Computed values

Compound & Symmetry & Case & Method & Result \\
\hline
YSc4AlN6 & P4mm & -1% biaxial strain in the (001) plane & PBEsol & energy relative to the unstrained cell 2.885 meV/atom; mean in-plane stress, positive in tension -3.888 GPa \\
AuFeOS & R3m & -1.2% biaxial strain in the (0001) plane & rev-vdW-DF2 & strain normal to the (0001) plane 1.218 % \\